Calculated properties

compound	symmetry	case	method	remark	surface energy σ [J/m^2]
LaRhSn2	Cmcm	(100) surface, 4.5 Å film	HSE06	doubtful: it includes the strain energy of another functional's geometry	0.9
V2MoB4(1 0 0)	#71	7.5 Å thick layer	PBEsol	-	3.8